Computed values

When V substituting for Sb (site 2 of 2) in GeSb2Te4 in R3m (1 in 8) is calculated with HSE (remark: doubtful: the moment doesn't fit the electron count, so bands are partly filled on this k-mesh), the theoretical largest energy gap near the Fermi level is 0.370 eV, the theoretical electronic gap between occupied and empty levels is 0.000 eV, the total magnetization of the cell is 2.5 μB and the maximum spin magnetic moment on a single atom is 2.698 μB.
We ran r²SCAN on v_Zr^0 in O9Pb3TiZr2 in Amm2 (30-atom supercell) and found that its theoretical largest energy gap near the Fermi level is 1.459 eV and its theoretical electronic gap between occupied and empty levels is 1.459 eV.